DFT results

1. triclinic C10H7F2N3O (P-1), P = 2 GPa: HSE06+D3 calculated bandgap 4.10 eV
2. Au (Fm-3m), +1.5% biaxial strain in the (111) plane, other dimensions held: HSEsol calculated bandgap 0.00 eV; vs measured: unstrained Au (Fm-3m): band gap 0 eV (a metal, no gap)
3. Ag2CuRu2 (I4/mmm): r2SCAN N(E) within ~0.2 eV of E_F 0.700 states/eV per atom
4. InWN3 (Pmc21): r2SCANh calculated bandgap 1.70 eV
5. In2CS (I-42d), +4.5% uniaxial strain along [110], other dimensions held: HSE06 calculated bandgap 1.23 eV
6. TiBr2Cl (Amm2), -1% biaxial strain in the (100) plane: rev-vdW-DF2 strain-induced change in total energy 0.560 meV/atom, average in-plane stress (tensile positive) -0.292 GPa
7. ScMn2P2 (I4/mmm): PBEsol+SOC N(E) within ~0.2 eV of E_F 0.804 states/eV per atom, maximum site-projected spin moment 0.681 μB, max. abs. orbital moment on a single atom 0.005 μB
8. monoclinic CuAlPt2W2 (P21/m), -3% (001) biaxial strain: BLYP calculated bandgap 0.00 eV
9. tetragonal Mg2SrP2 (I4/mmm): B3PW91 calculated lowest direct bandgap 2.455 eV
10. tetragonal In3Au4La (P4/mmm): HSE06 enthalpy of formation -0.38 eV atom⁻¹
11. BaAgCuSb2 (P4/nmm): HSE06 lowest zone-centre optic mode frequency (negative when imaginary) 43.17 cm⁻¹
12. Nb3In (P4/mmm): rev-vdW-DF2 N(E) within ~0.2 eV of E_F 0.653 states/eV per atom, Hill shear modulus 58.78 GPa, VRH Young's modulus 155.3 GPa, elastic constant C11 222.0 GPa, elastic constant C12 121.8 GPa, elastic constant C13 111.9 GPa
13. tetragonal Pd6RuCr (P4/mmm): r2SCAN (remark: doubtful) bulk modulus B 179 GPa
14. tetragonal CaHF (P4/nmm): PBEsol Hill shear modulus 37.49 GPa, VRH Young's modulus 93.92 GPa, elastic constant C11 111.8 GPa, elastic constant C12 48.69 GPa, elastic constant C13 31.87 GPa
15. monoclinic MnLi2As2O7 (C2/c): r2SCAN net magnetic moment μ 0.00 μB/atom
16. YHfPt2 (P4/mmm): MACE-MPA-0 (machine-learned potential) elastic constant C44 16.08 GPa, Poisson's ratio ν_H in the Hill approximation 0.392, v_L (polycrystal) 3.408 km/s, polycrystalline transverse sound velocity 1.436 km/s, θ_D from elastic constants 177.6 K
17. trigonal Er2CF2 (P-3m1): B1WC net magnetic moment μ 1.20 μB/atom
18. tetragonal Ag3Ir4W (I4/mmm): PET-OMat-S (machine-learned potential) average volume per atom 15.8 Å³ per atom
19. TiAl2 (I41/amd), at 10 GPa: LAK N(E) within ~0.4 eV of E_F 0.367 states/eV per atom
20. monoclinic ScCuBe2Te4 (C2): HSE06 relative energy vs. I-42m ordering -13.99 meV/atom
21. tetragonal Ni4PtCo4 (I4/mmm), -2.4% uniaxial strain parallel to [100]: PBEsol N(E) within ~0.2 eV of E_F 0.936 states/eV per atom, spin polarisation of the electronic states near the Fermi level -61.61 %, maximum site-projected spin moment 1.674 μB, strain-induced change in total energy 6.896 meV/atom, uniaxial stress (tension positive) -8.478 GPa
22. tetragonal TaPbNO2 (P4/mmm), in the BaTaNO2 lattice: LDA (VWN) direction-averaged hole mass m_h (harmonic mean) 0.356 m₀
23. monoclinic K2N2Cl (C2/m), +1.5% uniaxial strain parallel to [100]: LDA average volume per atom 21.1 Å³ per atom
24. cubic BaPO3 (Fm-3m): v2-sregTM calculated lowest direct bandgap 2.126 eV
25. tetragonal Sn2CaSrO6 (P4/mmm): AM05 (remark: doubtful) direction-averaged hole mass m_h (harmonic mean) 1.023 m₀
26. orthorhombic W13Ta3 (Amm2): EAM (force field) bulk modulus B 286 GPa
27. rhombohedral Ti2Zr2CN3 (R3m), +2.4% uniaxial deformation along [0001], cell otherwise fixed: r2SCAN N(E) within ~0.2 eV of E_F 0.350 states/eV per atom, strain-induced change in total energy 8.903 meV/atom, uniaxial stress (tension positive) 10.97 GPa
28. rhombohedral AlGa3Co4 (R-3m), P = 6 GPa: HSE06 calculated bandgap 0.00 eV
29. orthorhombic NiIrSr (Imma), -1.6% uniaxial strain parallel to [100]: PET-OMat-S (machine-learned potential) strain-induced change in total energy 2.599 meV/atom, uniaxial stress (tension positive) -2.887 GPa
30. orthorhombic HgLi2SiSe4 (Fmm2): r2SCAN calculated bandgap 1.60 eV
31. HfMo3Ti2N6 (P3m1): optB88-vdW N(E) within ~0.4 eV of E_F 0.435 states/eV per atom
32. triclinic Sn4SiCGe4 (P1), +0.5% (001) biaxial strain: r2SCAN longest Ge–neighbour distance in the first coordination sphere 2.670 Å, lattice strain Δd/d_0 of the (001) planes -0.283 %